Calculations on NiSi2(111)/α-quartz SiO2(0001) coincidence interface with Si and O terminations respectively, As on a Si site (substituting for Si 2.2 Å from the interface plane, one solute atom per 0.88 nm², matched at 7:4 surface cells, rotated by 19.1°, SiO2 strained by 2.4% and 2.4%) with DFT (r2SCAN) (remark: not checked against measurements; an idealized interface, with no sites tried inside the SiO2; the partner has distorted) yield an energy of the segregated solute minus that of the solute on a substitutional site in bulk NiSi2 of -0.78 eV.